DFT results

One Cl2 molecule in GeS2 (amorphous) (lowest-energy interstitial site of one cell, centre 1.41 Å from the nearest pristine host atom, shortest contact with the host Cl···S 2.76 Å) was studied in PBE0-D3(BJ) on r²SCAN+rVV10 geometries (remark: not checked against measurements; a learned potential made the glass; for the intact gas, which may also react with the glass), where its solution energy (relative to the free gas, negative if bound) equals -0.42 eV.
Within RPBE on r²SCAN geometries, the point defect Ga_V in trigonal V2N in P-31m (remark: not checked against measurements) is found to have a solution energy of Ga relative to bulk Ga and bulk V of 2.61 eV.
Within DFT (r2SCAN), oxygen trapped by the hafnium vacancy in hexagonal HfB2 in P6/mmm (vacancy creation plus O insertion beside 1 B, H2O dissociating to supply O and give off H2, removed Hf at the pure element's chemical potential) (remark: not checked against measurements) is found to have a solution energy E_sol excluding zero-point energy of 7.28 eV and a ZPE-corrected solution energy of 7.07 eV.
an extra Ir atom in amorphous ZrO2 (charge +2, Fermi level at mid-gap, mean over cells' lowest sites) was studied in DFT (r2SCAN) (remark: not checked against measurements; a learned potential made the glass), where its solution energy with respect to elemental bulk Ir equals 2.63 eV and its solution energy referenced to the isolated Ir atom equals -4.47 eV.
Within PBEsol on r²SCAN geometries, the point defect Mn_i in orthorhombic TiSi2 in Cmcm (remark: not checked against measurements) is found to have a Mn defect formation energy (reference: elemental bulk Mn) of 0.72 eV.
The point defect Cr_Si in hexagonal TaSi2 in P6_222 was studied in RPBE on r²SCAN geometries (remark: not checked against measurements), where its solution energy of Cr relative to bulk Cr and bulk Si equals 1.54 eV.
interstitial Sb in a-Si:H with 10 at.% H (charge state -1, EF at midgap, averaged over the lowest-energy site of each cell) was studied in r²SCAN+rVV10 on r²SCAN geometries (remark: not checked against measurements; a learned potential made the glass; the glass settled further in some cells), where its solution energy with respect to elemental bulk Sb equals -0.16 eV and its solution energy referenced to the isolated Sb atom equals -2.95 eV.
The point defect Li_Ta in trigonal Ta2C in P-3m1 was studied in RPBE on r²SCAN geometries (remark: not checked against measurements), where its solution energy of Li relative to bulk Li and bulk Ta equals 2.84 eV.
The point defect Cd_Nb in hexagonal NbSi2 in P6_222 (chemical potentials bounded by the elemental phases or spontaneous vacancy formation, competing compounds not considered) was studied in DFT (r2SCAN) (remark: not checked against measurements), where its Cd impurity formation energy in the Nb-rich limit, referenced to bulk Cd equals 4.62 eV and its Cd impurity formation energy in the Si-rich limit, referenced to bulk Cd equals 3.02 eV.
A vanadium substitutional on Zr in orthorhombic ZrSi2 in Cmcm was studied in DFT (r2SCAN) (remark: not checked against measurements), where its solution energy of V relative to bulk V and bulk Zr equals 2.01 eV.
Be on Au's site in AuAl2 in Fm-3m (rich limits set by the pure elements or spontaneous vacancies, ignoring other compounds) was studied in PBEsol on r²SCAN geometries (remark: not checked against measurements), where its Be impurity formation energy in the Au-rich limit, referenced to bulk Be equals 1.78 eV and its Be impurity formation energy in the Al-rich limit, referenced to bulk Be equals 0.42 eV.
The point defect Re_Zr in hexagonal Zr in P6_3/mmc was studied in PBEsol on r²SCAN geometries (remark: not checked against measurements), where its Re defect formation energy (reference: elemental bulk Re) equals 0.86 eV.
Within PBEsol on r²SCAN geometries, an Cr atom inserted into amorphous Si3N4 (charge state +3, EF at midgap, averaged over the lowest-energy site of each cell) (remark: not checked against measurements; a learned potential made the glass; the guest binds to a flaw of the glass in some cells; the glass settled further in some cells) is found to have a solution energy with respect to elemental bulk Cr of 2.57 eV and a solution energy referenced to the isolated Cr atom of -2.17 eV.
Within r²SCAN+rVV10 on r²SCAN geometries, an extra Ag atom in phosphosilicate glass with one P to eight Si (charge -1, Fermi level at mid-gap, mean over cells' lowest sites) (remark: not checked against measurements; the glass is a bond-switching model) is found to have a solution energy with respect to elemental bulk Ag of 3.45 eV and a solution energy referenced to the isolated Ag atom of 0.28 eV.
Within RPBE on r²SCAN geometries, the point defect Sb_Rh in cubic Rh in Fm-3m (remark: not checked against measurements) is found to have a Sb defect formation energy (reference: elemental bulk Sb) of -0.45 eV.
Within r²SCAN+rVV10 on rescaled r²SCAN geometries, boron trapped by the silicon vacancy in orthorhombic Ni2Si in Pnma (vacancy creation plus B insertion beside 9 Ni, B2H6 dissociating to supply B and give off H2, removed Si at the pure element's chemical potential) (remark: not checked against measurements) is found to have a solution energy E_sol excluding zero-point energy of 1.32 eV and an impurity solution energy after r2SCAN zero-point correction of 0.95 eV.
Within r²SCAN+rVV10 on r²SCAN geometries, an isolated Sn atom dissolved interstitially in a-C:H (H atomic fraction 36%) (charge state +2, EF at midgap, averaged over the lowest-energy site of each cell) (remark: not checked against measurements; the glass is a bond-switching model; charge or spin leaves the guest in some cells) is found to have a solution energy with respect to elemental bulk Sn of 4.94 eV and a solution energy referenced to the isolated Sn atom of 1.56 eV.
A bismuth-on-aluminum substitution in cubic ScAl in Pm-3m, #221 was studied in RPBE on r²SCAN geometries (remark: not checked against measurements), where its solution energy of Bi relative to bulk Bi and bulk Al equals 1.09 eV.
Within optB86b-vdW on r²SCAN geometries, the point defect Pd_Ti in hexagonal Ti3SiC2 in P6_3/mmc (energetically preferred site among the inequivalent ones) (remark: not checked against measurements) is found to have a solution energy of Pd relative to bulk Pd and bulk Ti of 2.96 eV.
Within RPBE on rescaled r²SCAN geometries, the point defect C_i in hexagonal Re in P6_3/mmc (most favorable C site, 6-fold coordinated by Re, μ_C = μ(diamond)) (remark: the same calculation in r2SCAN missed its lab check on heats of solution) is found to have a solution energy E_sol excluding zero-point energy of 0.17 eV.
an Mn atom inserted into amorphous HfSiO4 (charge state +3, EF at midgap, averaged over the lowest-energy site of each cell) was studied in HSE06 on r²SCAN geometries (remark: not checked against measurements; a learned potential made the glass), where its solution energy referenced to the isolated Mn atom equals -2.27 eV.
Within DFT (r2SCAN), the point defect Nb_Si in orthorhombic IrSi in Pnma (remark: not checked against measurements) is found to have a solution energy of Nb relative to bulk Nb and bulk Si of 1.40 eV.
Within HSE06 on r²SCAN geometries, an Co atom inserted into amorphous Nb2O5 (charge state +2, EF at midgap, averaged over the lowest-energy site of each cell) (remark: not checked against measurements; a learned potential made the glass) is found to have a solution energy referenced to the isolated Co atom of -6.31 eV.
The point defect Hf_Al in cubic OsAl in Pm-3m was studied in optB86b-vdW on r²SCAN geometries (remark: not checked against measurements), where its solution energy of Hf relative to bulk Hf and bulk Al equals -0.45 eV.